First-principles data

Hf$_{2}$WPt (space group Fm$\bar{3}$m) by HSE06 -> calculated bandgap 0.0 eV
Al2TeSe4 (space group I4/m), at 1 GPa by r2SCAN -> calculated bandgap 1.7 eV
Zr$_{2}$PbO$_{2}$ (space group I4/mmm) by r²SCAN+rVV10 -> average volume per atom 16 Å3/atom
W$_{2}$VC$_{2}$Si (space group Amm2) by r2SCAN -> heat of formation -0.1 eV per atom
CsKSb$_{2}$SSe$_{3}$ (space group P1), ε$_{biax}$ = -1.5% in the (001) plane by SevenNet-0 (machine-learned potential) -> average volume per atom 38 Å3/atom
La$_{4}$O (space group Pm$\bar{3}$m), ε$_{biax}$ = -0.8% in the (110) plane by WC -> electronic density of states near the Fermi level (within about 0.2 eV) 1.101 states/eV per atom
GaAl$_{2}$BN$_{4}$ (space group I$\bar{4}$), at a pressure of 6 GPa by HSE06 -> calculated bandgap 4.4 eV
GeSiC2 (space group P-6m2), -1% uniaxial strain along [11-20] by r²SCAN+D3(BJ) -> average volume per atom 15 Å3/atom
TlMgCuS$_{2}$ (space group P2/c), at a pressure of 1.5 GPa by PBEsol (remark: without LO-TO splitting) -> maximum zone-center phonon frequency (no LO-TO splitting) 410 1/cm
Ta$_{2}$Ni$_{2}$Ga (space group Cmmm) by r2SCAN -> volumetric mass density 12.95 g/cm3, mean nearest-neighbour distance 2.519 Å, lattice parameter a 4.091 Å, lattice constant b 12.42 Å, unit-cell edge length c 2.770 Å, mean bond length between the Ta site and its 13 nearest neighbours 2.770 Å
VW (space group Fd-3m), +0.75% biaxial strain in the (111) plane by MS-PBEl -> calculated bandgap 0.0 eV
ScKFr<sub>2</sub>I<sub>6</sub> (space group Fm-3m), using the Fr<sub>2</sub>KYI<sub>6</sub> cell parameters by PBEsol -> orientationally averaged electronic relative permittivity ε$_{r}$,∞ 3.553, polarization-averaged long-wavelength refractive index 1.885, n$_{e}$ − n$_{o}$ 0.000
KNaTiF$_{6}$ (space group P312), ε$_{biax}$ = +1% in the (10$\bar{1}$0) plane by evGW0@r²SCAN -> calculated minimum direct band gap 11.12 eV
Sr$_{2}$Tl$_{3}$GaP$_{4}$ (space group Cm) by PBEsol (remark: doubtful: it relaxed to a cell whose proportions differ from the given one's by over 8%) -> average volume per atom 26 Å3/atom
ZnAl$_{4}$P$_{4}$S (space group R3m), in the ZnGa$_{4}$P$_{4}$S lattice by GW (G0W0 from r²SCAN) -> calculated minimum direct band gap 3.463 eV
MgAlIn$_{2}$ (space group I$\bar{4}$m2), ε$_{biax}$ = -3% in the (001) plane by PBEsol (remark: doubtful) -> strain energy per atom 6.382 meV per atom
Pd$_{3}$HgO$_{6}$ (space group Cmmm) by PBEsol -> bulk modulus K 194 GPa
Co$_{4}$CdInGe$_{4}$ (space group C2/m) by LDA (remark: doubtful: it includes the strain energy of another functional's geometry) -> mixing enthalpy with respect to P$\bar{3}$m1 Co$_{2}$CdGe$_{2}$ and P$\bar{3}$m1 Co$_{2}$InGe$_{2}$ -4.231 meV per atom
TiS (space group P63/mmc), -1.2% uniaxial strain along [1-100] by PBEsol -> softest optical mode frequency at q = 0 (negative if unstable) 254.8 1/cm
BaSb$_{2}$O$_{4}$ (space group R$\bar{3}$m) by optB88-vdW -> softest optical mode frequency at q = 0 (negative if unstable) 62.33 1/cm
B$_{3}$PAsSb (space group P3m1), under uniaxial strain of -0.8% in the [0001] direction by r2SCAN -> mean strain normal to the load axis 0.090 %
Ca3La3Al2GaSi3 (space group C2) by PET-OMat-S (machine-learned potential) -> polycrystalline transverse sound velocity 2.808 km/s, Debye temperature derived from elastic moduli 311.1 K
AlB$_{3}$N$_{4}$ (space group P$\bar{4}$3m) by LDA -> calculated minimum direct band gap 3.512 eV
niobium(II) oxide (NbO) (space group Pm$\bar{3}$m), under uniaxial strain of -0.5% in the [111] direction by PET-OMat-S (machine-learned potential) -> strain energy per atom 0.250 meV per atom, longitudinal stress in uniaxial tension (+) or compression (−) -1.283 GPa